{"compound": "zinc-blende InP", "space_group": "F-43m", "system": "oxygen-on-phosphorus substitution paired with a phosphorus-on-indium antisite defect, charge +3, C3v symmetry, local vibrational mode: the highest of 5 found about its light atoms, mainly a stretch of P-O", "method": "r2SCAN", "isotopic shift in harmonic frequency when the defect's ¹⁶O is replaced by ¹⁸O [cm-1]": -39.3}
{"compound": "(0001) face of wurtzite-structure ZnO after hydroxylation, carrying 5.6 OH bridges per nm²", "system": "N atom (in C2H7InNO; bonded to 2 C and In, and to Zn of the surface) of the adsorbed product of the step O-In(NMe2)2* + H2O → O-In(NMe2)(OH)* + HNMe2 (earlier: In(NMe2)3 monomer binds at O-H and loses NMe2 as HNMe2), 0.92 nm⁻² coverage", "method": "PBEsol ΔSCF on r2SCAN+rVV10 geometries", "remark": "not checked against measurements; the slab has an unscreened polarization field; the product may have lower forms", "core-level N 1s binding-energy shift (relative to N bonded to 2 C and In in gaseous In(NMe2)3) [eV]": -1.62}